Sc2Al6AsP3 in Amm2 / PET-OMAD-S (machine-learned potential) (remark: doubtful: it relaxed to a cell whose proportions differ from the given one's by over 8%) / shear modulus (Hill average): 14.12 GPa / Young's modulus (Hill average): 39.61 GPa / Poisson's ratio (Hill average): 0.403 / longitudinal speed of sound in a polycrystal: 5.015 km/s / transverse speed of sound in a polycrystal: 2.023 km/s / elastic Debye temperature: 266.1 K
Ni5InP in P4/mmm / PBEsol / density of states within about 0.2 eV of the Fermi level: 0.236 states/eV per atom / shear modulus (Hill average): 82.33 GPa / Young's modulus (Hill average): 216.4 GPa / elastic constant C11: 283.8 GPa / elastic constant C12: 168.2 GPa / elastic constant C13: 135.2 GPa
Y4Al3GaO12 in P-1 / MACE-MPA-0 (machine-learned potential) / volume: 10.7 Å³ per atom
Cs2N3Br in P4/mbm / r²SCAN / elastic constant C33: 28.41 GPa / elastic constant C44: 8.40 GPa / Poisson's ratio (Hill average): 0.273 / longitudinal speed of sound in a polycrystal: 2.708 km/s / transverse speed of sound in a polycrystal: 1.514 km/s / elastic Debye temperature: 165.6 K
Sn2ZnBi2 in I4/mmm / r²SCAN / formation energy: 0.34 eV per atom
anatase-type SnO2 in I41/amd / MACE-MPA-0 (machine-learned potential) / formation energy: -1.75 eV per atom [experiment: SnO2 (P42/mnm): formation enthalpy = -577.6 kJ/mol (298 K)]
C48H26N20 in P-1 / HSE06+D3(BJ) (remark: doubtful: the gap is so narrow that the bands may be crossed or inverted) / calculated smallest direct gap: 0.189 eV
Lu3CuO6 in P-1, ε_[010] = +1.5%, uniaxial / PBEsol+DMFT / calculated band gap: 1.13 eV
Sr2YScPd4Zn4 in C2/m / r²SCAN / density: 6.426 g/cm³ / mean distance to the nearest neighbour: 2.737 Å / lattice constant a: 16.92 Å / lattice constant b: 4.444 Å / lattice constant c: 7.674 Å / β of the conventional cell: 116.9 °
CH3BrClF in Pnma / HSE06+D3(BJ) / volume: 15.0 Å³ per atom
Pb2CdSSe2 in I4mm, -0.8% biaxial strain in the (001) plane / PBEsol / calculated band gap: 0.00 eV
HfZr2NiSi4 in Pm, under biaxial strain of -1.5% in the (010) plane / r²SCAN / density of states within about 0.2 eV of the Fermi level: 0.473 states/eV per atom / energy relative to the unstrained cell: 4.187 meV/atom / mean in-plane stress, positive in tension: -2.797 GPa
Ti10Zn8GaGe in I4/mmm / PET-MAD-S 1.6 (machine-learned potential) / formation energy: -0.30 eV per atom
TaAg3Al2 in P6_3/mmc / PBEsol / formation energy: 0.05 eV per atom
Hf3Zr2N4 in C2/m, under biaxial strain of -1.2% in the (001) plane / r²SCAN / density of states within about 0.2 eV of the Fermi level: 0.321 states/eV per atom / energy relative to the unstrained cell: 5.717 meV/atom / mean in-plane stress, positive in tension: -5.845 GPa
Li3ScBi2 in P-3m1 / SevenNet-0 (machine-learned potential) / elastic constant C44: 16.48 GPa / Poisson's ratio (Hill average): 0.312 / longitudinal speed of sound in a polycrystal: 3.223 km/s / transverse speed of sound in a polycrystal: 1.686 km/s / elastic Debye temperature: 203.0 K